DFT results

We ran DFT (r2SCAN) on IrBaTeO<sub>6</sub> (P312) and found that its calculated least direct gap is 0.51 eV.
We ran DFT (r2SCAN) on NiCoTa<sub>4</sub> (I422) and found that its field gradient Vzz (Ta) is 9.62 ×10²¹ V/m², its field gradient's asymmetry (Ta) is 0.59, its quadrupole coupling size (Ta) is 737 MHz, its highest NQR line (Ta) is 152 MHz, its field gradient Vzz (Co) is 2.36 ×10²¹ V/m² and its field gradient's asymmetry (Co) is 0.00.